## ZrTi<sub>2</sub>Ge (P4<sub>2</sub>/n, tetragonal)
r2SCAN results
enthalpy of formation: -0.51 eV per atom

## In<sub>8</sub>Se<sub>12</sub>S<sub>3</sub> (C2/c, monoclinic)
r²SCAN+rVV10 results
enthalpy of formation: -0.58 eV per atom